First-principles data

orthorhombic Zn5S3SeTe [Imm2, orthorhombic], (001) in-plane biaxial strain of -1.5%; r²SCAN; longest center-to-vertex distance in the S coordination polyhedron: 2.353 Å; perpendicular strain ε⊥ along the (001) normal: 1.730 %
CuSe (cupric selenide), two-dimensional structure; HSE; calculated bandgap: 0.00 eV
GdYTe2 [P-6m2], +1.2% biaxial strain in the (11-20) plane; SevenNet-l3i5 (machine-learned potential); strain energy per atom: 2.554 meV per atom; average in-plane normal stress (+ tensile, − compressive): 1.144 GPa
rhombohedral BiAsSe2Te [R3m, rhombohedral], in the BiSbSe2Te lattice; PBE+D3(BJ) (remark: without LO-TO splitting); top zone-centre optical mode: 183 1/cm